DFT results

CaBiO3 (space group P21/c), (010) surface, 12.0 Å film
functional: r²SCAN+D3(BJ)
E_vac − E_CBM: 3.44 eV

chalcopyrite CdSiSb2, (110)-oriented surface, thickness t = 6.7 Å
functional: WC
E_vac − E_CBM: 4.56 eV

alpha-TeO2 (space group P41212), (101) surface, 12.2 Å film
functional: hybrid DFT (HSE06)
E_vac − E_CBM: 3.16 eV

monoclinic CdV2Cl6 (space group C2/m, monoclinic), sheet, layer count 2
functional: HISS
remark: not the ground state
E_vac − E_CBM: 2.83 eV